Within r2SCAN, a stack of monoclinic HfO2(010) between TiN(001) electrodes with 3.7 more O per nm² (interface 1) (remark: one small model of the interface; the same calculation in HSE06 failed its lab check) is found to have an electron injection barrier from the gate Fermi level into the oxide conduction band of 1.71 eV.